Computed values

r2SCAN gives an In atom (neighbours O at 2.06, 2.11, 2.20, 2.20, 2.44 and 2.45 Å; nearest metal Zn at 2.98 Å; 2.29 Å from the defect) at an O vacancy (charge +1; the missing O was bonded to 1 In, 1 Ga and 2 Zn; nearest metals Ga at 1.8 Å, Zn at 2.1 Å, In at 2.3 Å, Zn at 2.7 Å and Ga at 3.5 Å) in InGaZnO4 (amorphous, quench rate = 270 K/ps) (remark: a learned potential made the glass; it may ionize in a larger cell; this form is never the stable one in HSE06) a s-orbital spin population in the atom's PAW sphere of 0.005 electrons, a p spin population ρ_p inside the atom's PAW sphere of 0.005 electrons and a d-orbital spin population in the atom's PAW sphere of 0.001 electrons.

HSE06 on r2SCAN geometries predicts that a Ga atom (neighbours O at 1.82, 1.84, 1.86 and 1.97 Å; nearest metal Ga at 3.08 Å; 4.47 Å from the defect) at an O vacancy holding one H (charge 0; as H on metal; the missing O was bonded to 3 Ga; nearest metals Ga at 1.8 Å, Ga at 2.0 Å, Ga at 2.1 Å, Ga at 3.2 Å and Ga at 3.4 Å) in amorphous Ga-Zn mixed oxide with a molar Ga-to-Zn ratio of 5:1 (remark: a learned potential made the glass; it may ionize in a larger cell; this form is never the stable one in HSE06) has a s-orbital spin population in the atom's PAW sphere of 0.010 electrons, a p spin population ρ_p inside the atom's PAW sphere of 0.005 electrons and a d-orbital spin population in the atom's PAW sphere of 0.000 electrons.

r2SCAN gives a Ga atom (neighbours O at 1.84, 1.87 and 1.91 Å; nearest metal Ga at 3.04 Å; 1.8 Å from the defect) with the most spin in its sphere at an O vacancy (charge +1; the missing O was bonded to 1 In, 2 Ga and 1 Zn; nearest metals Ga at 1.8 Å, In at 1.9 Å, Ga at 2.5 Å, Zn at 2.6 Å and Ga at 3.8 Å) in amorphous indium gallium zinc oxide with an atomic ratio of In:Ga:Zn = 1:2:1 (remark: a learned potential made the glass; this form is never the stable one in HSE06) a s-orbital spin population in the atom's PAW sphere of 0.079 electrons, a p spin population ρ_p inside the atom's PAW sphere of 0.086 electrons and a d-orbital spin population in the atom's PAW sphere of 0.007 electrons.

HSE06 on r2SCAN geometries gives an O atom (neighbours Ga at 1.87 Å (which has 3 O), Zn at 1.99 Å (4 O), Zn at 2.07 Å (4 O), In at 2.50 Å (6 O); 1.61 Å from the defect) at an O vacancy (charge +1; the missing O was bonded to 2 Ga and 1 Zn; nearest metals Ga at 1.1 Å, Ga at 2.1 Å, Zn at 2.4 Å, Zn at 3.1 Å and Zn at 3.6 Å) in amorphous indium gallium zinc oxide with an atomic ratio of In:Ga:Zn = 1:3:6 (remark: a learned potential made the glass; this form is never the stable one in HSE06) a s-orbital spin population in the atom's PAW sphere of 0.005 electrons and a p spin population ρ_p inside the atom's PAW sphere of 0.080 electrons.